## Ba₅Ir₂ (C2/c, monoclinic)
r2SCAN, for its lowest face results
surface energy: 0.28 J/m²
work function: 2.43 eV

## CsInF₃ (Fm-3m, cubic)
r2SCAN meta-GGA results
shear modulus: 13 GPa
Young's modulus: 34 GPa